When AlCl3 adsorbed on model SiOCH: methylated a-SiO2, 2.8 Si-CH3 nm⁻², 1.4 OH nm⁻² (1.45 nm² cell, gas at 10 Pa) is calculated with transition-state theory on rev-vdW-DF2//r²SCAN+rVV10 (remark: not checked against measurements; one patch of a glass that a learned potential made; the slab may have a lower form), the log10 of the equilibrium fractional coverage by the intact molecule, ignoring reactions (250 °C) is -1.9.
When tetrakis(dimethylamido)hafnium adsorbed on a full inhibitor layer of pyrrole (bound by pyrrole → C4H4N* + ½ H2; 4.7 per nm²), less one molecule per cell, on bare W(110) (1.48 nm² cell, gas at 10 Pa) is calculated with transition-state theory on r²SCAN+rVV10 (remark: not checked against measurements; with estimated vibrations), the log10 of the equilibrium fractional coverage by the intact molecule, ignoring reactions (250 °C) is -4.7.
We ran transition-state theory on optB88-vdW//r²SCAN+rVV10 on H2 adsorbed on hydroxylated monoclinic ZrO2(-111), with 4.5 bridging OH per nm², carrying the product of Mo(CO)6 → Mo(CO)5* + CO (1.33 nm² cell, gas at 10 Pa) (remark: not checked against measurements) and found that its log10 of the equilibrium fractional coverage by the intact molecule, ignoring reactions (250 °C) is -8.0.
We ran transition-state theory on optB88-vdW//r²SCAN+rVV10 on MoCl5 adsorbed on a full inhibitor layer of ethanol (bound by EtOH → C2H5O* + ½ H2; 4.7 per nm²) on bare Cu(111) surface (1.48 nm² cell, gas at 10 Pa) (remark: not checked against measurements; the inhibitors move aside, over an unknown barrier; with estimated vibrations) and found that its log10 of the equilibrium fractional coverage by the intact molecule, ignoring reactions (400 °C) is 0.0.
When tricarbonyl(trimethylenemethane)ruthenium adsorbed on a full inhibitor layer of butylphosphonic acid (bound by BuPO3H2 + OH* → PC4H10O3* + H2O; 1.4 per nm²) on amorphous WO3 with 4.1 OH per nm² (a model of tungsten's native oxide) (1.46 nm² cell, gas at 10 Pa) is calculated with transition-state theory on optB88-vdW//r²SCAN+rVV10 (remark: not checked against measurements; one patch of a glass that a learned potential made; with estimated vibrations), the log10 of the equilibrium fractional coverage by the intact molecule, ignoring reactions (250 °C) is -5.2.
We ran transition-state theory on ωB97M-V//r²SCAN+rVV10 on pyrrole adsorbed on amorphous Si3N4 with 4.3 NH2 and 4.3 NH per nm² (1.16 nm² cell, gas at 10 Pa) (remark: not checked against measurements; one patch of a glass that a learned potential made; the slab has a lower form) and found that its log10 of the equilibrium fractional coverage by the intact molecule, ignoring reactions (250 °C) is -5.0.
We ran transition-state theory on rev-vdW-DF2//r²SCAN+rVV10 on GaCl3 adsorbed on bare (100) face of TiN (1.16 nm² cell, gas at 10 Pa) (remark: not checked against measurements; the adsorbed molecule has a nearly broken bond) and found that its log10 of the equilibrium fractional coverage by the intact molecule, ignoring reactions (250 °C) is 0.0.
When (cyclopentadienyl)tris(dimethylamido)hafnium adsorbed on a full inhibitor layer of 1,3-dimethylimidazol-2-ylidene (bound by IMe → C5H7N2* + ½ H2; 3.8 per nm²), less one molecule per cell, on bare Ru(0001) surface (1.57 nm² cell, gas at 10 Pa) is calculated with transition-state theory on rev-vdW-DF2//r²SCAN+rVV10 (remark: not checked against measurements; with estimated vibrations), the log10 of the equilibrium fractional coverage by the intact molecule, ignoring reactions (250 °C) is -7.0.
When ethanol adsorbed on a-HfO2 (6.7 OH/nm²) (1.19 nm² cell, gas at 10 Pa) is calculated with transition-state theory on r²SCAN+rVV10 (remark: not checked against measurements; one patch of a glass that a learned potential made), the log10 of the equilibrium fractional coverage by the intact molecule, ignoring reactions (250 °C) is -2.4.
When Mo(CO)6 adsorbed on a full inhibitor layer of 1,2,4-triazole (bound by triazole → C2H3N3*; 2.6 per nm²) on bare Mo(110) surface (1.54 nm² cell, gas at 10 Pa) is calculated with transition-state theory on rev-vdW-DF2//r²SCAN+rVV10 (remark: not checked against measurements; with estimated vibrations), the log10 of the equilibrium fractional coverage by the intact molecule, ignoring reactions (250 °C) is -8.7.
When bis(ethylcyclopentadienyl)ruthenium adsorbed on a full inhibitor layer of ethanol (bound by EtOH + OH* → C2H5O* + H2O; 4.7 per nm²), less one molecule per cell, on a-Ta2O5 (4.7 OH/nm²) (1.27 nm² cell, gas at 10 Pa) is calculated with transition-state theory on r²SCAN+rVV10 (remark: not checked against measurements; one patch of a glass that a learned potential made; the slab has a lower form; with estimated vibrations), the log10 of the equilibrium fractional coverage by the intact molecule, ignoring reactions (250 °C) is -6.9.
When Mo(CO)6 adsorbed on a full inhibitor layer of ethanethiol (bound by EtSH + OH* → C2H5S* + H2O; 4.5 per nm²) on amorphous Al2O3 with 7.2 OH per nm² (1.11 nm² cell, gas at 10 Pa) is calculated with transition-state theory on r²SCAN+rVV10 (remark: not checked against measurements; one patch of a glass that a learned potential made; the slab has a lower form; with estimated vibrations), the log10 of the equilibrium fractional coverage by the intact molecule, ignoring reactions (250 °C) is -8.7.
We ran transition-state theory on r²SCAN+rVV10 on Ge2H6 adsorbed on clean p(2×2)-reconstructed Ge(100) surface with asymmetric dimers (1.28 nm² cell, gas at 10 Pa) and found that its log10 of the equilibrium fractional coverage by the intact molecule, ignoring reactions (250 °C) is -6.6.
We ran transition-state theory on r²SCAN+rVV10 on TiCl4 adsorbed on a full inhibitor layer of aniline (bound by aniline + OH* → C6H6N* + H2O; 2.7 per nm²) on a-TiO2 (4.1 OH/nm²) (1.46 nm² cell, gas at 10 Pa) (remark: not checked against measurements; one patch of a glass that a learned potential made; with estimated vibrations) and found that its log10 of the equilibrium fractional coverage by the intact molecule, ignoring reactions (250 °C) is 0.0.
We ran transition-state theory on rev-vdW-DF2//r²SCAN+rVV10 on H2 adsorbed on a full inhibitor layer of (dimethylamino)trimethylsilane (bound by SiMe3(NMe2) → SiC5H14N* + ½ H2; 1.8 per nm²) on bare Pt(111) surface (1.67 nm² cell, gas at 10 Pa) (remark: r2SCAN+rVV10 missed its lab check on layers' densities and losses) and found that its log10 of the equilibrium fractional coverage by the intact molecule, ignoring reactions (250 °C) is -8.9.